formula  system  functional  mean distance from Be to 3 N neighbours (for the defect's Be) [Å]
α-GaN  substitutional As impurity at the N site adjacent to Be in an interstitial position, charge +2, Cs symmetry  HSE06 at r2SCAN's lattice  1.708